Computed values

At the PET-OMat-S (machine-learned potential) level, TaWPd6 (space group Cmmm) shows a Voigt–Reuss–Hill shear modulus of 79.51 GPa, an isotropic Young's modulus in the Voigt–Reuss–Hill (VRH) scheme of 211.7 GPa, a highest Γ-point phonon frequency of the simulation cell of 225.1 1/cm, an energy of mixing ΔE_mix (reference states: TaPd3 and WPd3, both in space group I4/mmm) of 0.856 meV per atom, a Poisson's ratio (Hill) of 0.331 and a longitudinal wave velocity of the polycrystalline aggregate of 4.813 km s⁻¹.

At the LDA level, CdAs2 (space group I4_122) shows a volume per atom of 24 Å³ per atom.